Computed values

formula & symmetry & case & theory & remark & result \\
\hline
rhodium silicide RhSi & Pnma & Be_Rh center & RPBE on r2SCAN geometries & not checked against measurements & solution energy (against bulk Be and bulk Rh) 2.10 eV \\
4H-SiC & P63mc & C_Si-C_i pair, 4H polytype, charge -1, spin 1/2, on the quasi-cubic site of Si, about Cs symmetry, nucleus: C with 1 C at 1.58 Å and 3 Si at 1.84 to 1.94 Å, 2.4 Å from the atom with the most spin, mean of 2 alike & hybrid DFT (HSE06) & - & principal ¹³C hyperfine value (smallest in size) 41.1 MHz; principal ¹³C hyperfine value (middle in size) 41.7 MHz; principal ¹³C hyperfine value (largest in size) 53.3 MHz; core-polarization part of the isotropic ¹³C hyperfine coupling -3.19 MHz \\
amorphous 1:3:6 indium-gallium-zinc oxide & - & O atom (bonded to 1 In, 1 Ga and 1 Zn; 3.84 Å from the defect) at an O vacancy (charge 0; the missing O was bonded to 1 Ga and 3 Zn; nearest metals Zn at 1.4 Å, Ga at 1.6 Å, Zn at 2.4 Å, Zn at 2.6 Å and Zn at 3.3 Å) & HSE06 on r2SCAN geometries & such values missed their lab check; a learned potential made the glass; includes a lasting rearrangement of the glass & quadrupole coupling C_Q of ¹⁷O 3.81 MHz \\
clean α-Al2O3(1-102) surface & - & etch step (*F)2(*O)(*OH)2AlF → the surface without it + AlF3(g) (AlF3 leaving; once the site has reacted with 3 HF), 1.22 nm² cell & r2SCAN+rVV10 & other bonds change too & zero-point correction to the reaction energy (to the separated products) -0.01 eV \\